{"compound": "tetragonal HfWO4", "space_group": "P4/mmm", "system": "(101) face, 5.7 Å film", "method": "DFT (PBEsol)", "avg. NN distance rNN [Å]": 2.082, "z_max − z_min of the slab's atomic positions [Å]": 4.334, "minimum interatomic distance [Å]": 2.017}
{"compound": "tetragonal RuCuAl4", "space_group": "I422", "method": "r2SCAN meta-GGA", "V/N [A^3/atom]": 15.1}
{"compound": "monoclinic Cd4ZnSeS4", "space_group": "Cm", "method": "PW91", "V/N [A^3/atom]": 25.7}
{"compound": "cubic HgTe", "space_group": "F-43m", "system": "(110) face, 4.7 Å film", "method": "HSEsol", "calculated Eg (direct) [eV]": 1.903, "expt.": "bulk HgTe (F-43m): band gap = 0.0 eV (300 K)"}